When the first intermediate in the aqueous cleavage of the Si-N bond of Si(NHSiH3)3-NH2 (a cluster model of silicon nitride) by HF with HCl (3 further explicit waters, etchant at 1 mol/L, its parts already together, associative path; at this point: adduct) is calculated with B3LYP-D4/C-PCM, the Si–N(leaving group) distance is 1.991 Å, the internuclear separation R(Si–F) of the new bond is 1.741 Å and the ∠(new ligand–central atom–leaving group) is 179 deg. We ran B3LYP-D4/C-PCM on the third transition state in the aqueous cleavage of the Si-N bond of Si(NH2)2(OH)-NHSiH3 (a cluster model of silicon nitride) by NH2OH (by its O) (3 further explicit waters, etchant at 1 mol/L, associative path; at this point: 2 H transfers) and found that its Si–N(leaving group) distance is 1.924 Å and its abs(ν_imag) is 668 cm⁻¹. When transition state 1 of the Si(NH2)2F-NHSiH3 + H2PO4⁻ reaction in water (Si-N cleavage, silicon nitride cluster model) (3 further explicit waters, etchant at 1 mol/L, associative path; at this point: Si-O forms and H transfer) is calculated with B3LYP-D4/C-PCM, the Si–N(leaving group) distance is 1.710 Å, the abs(ν_imag) is 124 cm⁻¹, the forming Si–O bond distance is 2.316 Å and the ∠(forming bond, bond to LG) is 80 deg. We ran B3LYP-D4/C-PCM on the first intermediate of Si-N bond cleavage by OH⁻ in the silicon nitride cluster model Si(NH2)3-NHSi(OH)3 in aqueous solution (3 further explicit waters, etchant at 1 mol/L, associative path; at this point: adduct) and found that its Si–N(leaving group) distance is 1.785 Å, its internuclear separation R(Si–O) of the new bond is 1.836 Å and its ∠(new ligand–central atom–leaving group) is 88 deg.